Calculated properties

According to r2SCAN meta-GGA, cubic AuGaMgPd [F-43m, No. 216] has an avg. Bader vol. (Mg) of 5.3 Å3, an avg. Bader vol. (Pd) of 20.4 Å3, an avg. Bader vol. (Au) of 23.8 Å3 and an avg. Bader vol. (Ga) of 13.8 Å3.

According to r2SCAN+U, monoclinic CsF₃Fe [C2/c, No. 15] has an avg. Bader vol. (Cs) of 30.2 Å3, an avg. Bader vol. (Fe) of 9.8 Å3 and an avg. Bader vol. (F) of 13.9 Å3.

At the r2SCAN+rVV10 level, monoclinic InS₃Y [P2₁/m, No. 11] shows an avg. Bader vol. (Y) of 14.7 Å3, an avg. Bader vol. (In) of 17.7 Å3 and an avg. Bader vol. (S) of 33.4 Å3.

According to r2SCAN meta-GGA, Sr2Cu4AlSi3 [P-4m2] has an avg. Bader vol. (Sr) of 17.2 Å3, an avg. Bader vol. (Cu) of 17.3 Å3, an avg. Bader vol. (Al) of 11.1 Å3 and an avg. Bader vol. (Si) of 20.1 Å3.

According to r2SCAN meta-GGA, tetragonal NbO₆Sr₂Zr [P4/mmm, No. 123] has an avg. Bader vol. (Sr) of 17.1 Å3, an avg. Bader vol. (Zr) of 9.6 Å3, an avg. Bader vol. (Nb) of 9.8 Å3 and an avg. Bader vol. (O) of 14.0 Å3.

At the r2SCAN+rVV10 level, monoclinic BiBr₆Dy [C2, No. 5] shows an avg. Bader vol. (Dy) of 15.9 Å3, an avg. Bader vol. (Bi) of 21.7 Å3 and an avg. Bader vol. (Br) of 39.4 Å3.

At the r2SCAN meta-GGA level, monoclinic Ba₂In₂Rh [C2/m, No. 12] shows an avg. Bader vol. (Ba) of 31.2 Å3, an avg. Bader vol. (Rh) of 28.5 Å3 and an avg. Bader vol. (In) of 35.4 Å3.

At the r2SCAN+rVV10 level, monoclinic AcSSe [P2₁/c, No. 14] shows an avg. Bader vol. (Ac) of 23.6 Å3, an avg. Bader vol. (Se) of 26.3 Å3 and an avg. Bader vol. (S) of 29.6 Å3.

At the r2SCAN meta-GGA level, tetragonal BaPPd₂Sb [I4/mmm, No. 139] shows an avg. Bader vol. (Ba) of 24.8 Å3, an avg. Bader vol. (Pd) of 20.5 Å3, an avg. Bader vol. (Sb) of 26.2 Å3 and an avg. Bader vol. (P) of 19.1 Å3.

At the r2SCAN meta-GGA level, hexagonal LuN₇RaSi₄ [P6₃mc, No. 186] shows an avg. Bader vol. (Ra) of 23.5 Å3, an avg. Bader vol. (Lu) of 11.8 Å3, an avg. Bader vol. (Si) of 3.5 Å3 and an avg. Bader vol. (N) of 15.2 Å3.

At the r2SCAN meta-GGA level, orthorhombic La₃Pt₄Si₄ [Immm, No. 71] shows an avg. Bader vol. (La) of 20.9 Å3, an avg. Bader vol. (Pt) of 24.5 Å3 and an avg. Bader vol. (Si) of 16.1 Å3.

At the r2SCAN meta-GGA level, orthorhombic Ca₄N₂Sn₃Sr₃ [Cmmm, No. 65] shows an avg. Bader vol. (Sr) of 20.1 Å3, an avg. Bader vol. (Ca) of 15.5 Å3, an avg. Bader vol. (Sn) of 50.0 Å3 and an avg. Bader vol. (N) of 20.7 Å3.

At the r2SCAN meta-GGA level, monoclinic Au₇Ca₃Si₄ [C2/m, No. 12] shows an avg. Bader vol. (Ca) of 13.0 Å3, an avg. Bader vol. (Au) of 23.6 Å3 and an avg. Bader vol. (Si) of 15.8 Å3.

According to r2SCAN+U, Ba3NbV2O9 [Cm] has an avg. Bader vol. (Ba) of 20.4 Å3, an avg. Bader vol. (Nb) of 8.9 Å3, an avg. Bader vol. (V) of 7.5 Å3 and an avg. Bader vol. (O) of 12.2 Å3.

At the r2SCAN meta-GGA level, trigonal AgBa₆Rh₂ [P-31m, No. 162] shows an avg. Bader vol. (Ba) of 42.9 Å3, an avg. Bader vol. (Rh) of 43.5 Å3 and an avg. Bader vol. (Ag) of 56.6 Å3.

According to r2SCAN+U, FeTi3V2(PO4)6 [R3] has an avg. Bader vol. (Fe) of 9.2 Å3, an avg. Bader vol. (Ti) of 6.9 Å3, an avg. Bader vol. (V) of 11.6 Å3, an avg. Bader vol. (P) of 2.8 Å3 and an avg. Bader vol. (O) of 15.2 Å3.